We ran r2SCAN, of the electrons alone, at long wavelengths on MgP2O6 (C2, monoclinic) and found that its n is 1.513 and its double refraction is 0.022. Experimentally, MgP2O6 (amorphous) has a refractive index of 1.4974 (at 546.06 nm, melt-quenched glass). When RbBiMo2O8 (Pccm) is calculated with DFT (r2SCAN), the electron band mass is 1.40 m₀. We ran r2SCAN, for the best-conducting or the mean polarisation on LiMg2HgIn2 (Pmma, orthorhombic) and found that its lowest plasmon energy for the most conductive or the average polarisation is 11.01 eV. When K2PtI6 (I4/m, tetragonal) is calculated with r2SCAN+rVV10, the magnetic moment is 0.00 μB per atom.